Calculated properties

- C18H22N8O2S2 (P-1): DFT-r2SCAN r2SCAN band gap without spin-orbit coupling 3.41 eV
- FePd4W (P4/mmm): DFT-r2SCAN mean Bader charge on tungsten atoms 0.77 e, mean Bader charge on iron atoms 0.68 e, mean Bader charge on palladium atoms -0.36 e
- BaBiSn2 (Cmcm): r²SCAN+rVV10 Im ε_inter at ħω = 3 eV 12, Im ε_inter at ħω = 5 eV 5.3
- Ca3O6Tl2 (Pbam): DFT-r2SCAN energy above hull (E_hull) 0.0 meV atom⁻¹, E_coh 4.63 eV per atom, volumetric mass density 6.68 g/cm³, ΔHf (incl. SOC) -2.116 eV per atom
- AsSe6Ti2 (C2/m): r²SCAN+rVV10 (remark: metallic, and in good metals electrons carry most of the heat) Pugh's ductility index (B/G) 2.15, speed of sound (longitudinal) 3.31 km s⁻¹, transverse elastic wave velocity vt 1.77 km s⁻¹, average sound speed v_avg 1.98 km s⁻¹, ΘD 207 K, minimal lattice thermal conductivity (k_min) 0.47 W m⁻¹ K⁻¹
- Cl6CsLiSb (P312): r²SCAN+rVV10 shifted to the HSE06 gap long-wavelength refractive index 1.82, ε∞ 3.30, 589 nm refractive index 1.87, Δn(λ → ∞) 0.020, Δn(589 nm) 0.061, direct absorption onset at α = 1 μm⁻¹ 1.01 eV
- C8H8N4O2 (P-1): DFT-HSE06 calculated smallest direct gap 3.80 eV, calculated band gap in the presence of spin-orbit coupling 3.79 eV
- CuS5Sr2Ta (Cmc21): DFT-r2SCAN ΔEf -1.54 eV per atom
- AlNiPdZn (P4mm): DFT-r2SCAN (remark: metallic, and in good metals electrons carry most of the heat) Pugh's ductility index (B/G) 3.25, speed of sound (longitudinal) 5.33 km s⁻¹, transverse elastic wave velocity vt 2.49 km s⁻¹, average sound speed v_avg 2.80 km s⁻¹, ΘD 356 K, minimal lattice thermal conductivity (k_min) 1.0 W m⁻¹ K⁻¹
- GaNb2Ru5Si2 (P4/mbm), recoil-free γ-ray resonance absorption by ruthenium-99: DFT-r2SCAN mean IS (vs. metallic Ru) -0.34 mm/s
- moëloite (Pb6S17Sb6): DFT-r2SCAN S 3p orbital occupancy per atom 4.6, centroid of the occupied S 3p PDOS (E_VBM = 0) -2.65 eV
- C17H10AgF5N4O2 (P-1): r²SCAN+rVV10 mean Bader charge on silver atoms 0.66 e, mean Bader charge on carbon atoms 0.41 e, mean Bader charge on oxygen atoms -1.25 e, mean Bader charge on nitrogen atoms -0.72 e, mean Bader charge on hydrogen atoms 0.11 e, mean Bader charge on fluorine atoms -0.67 e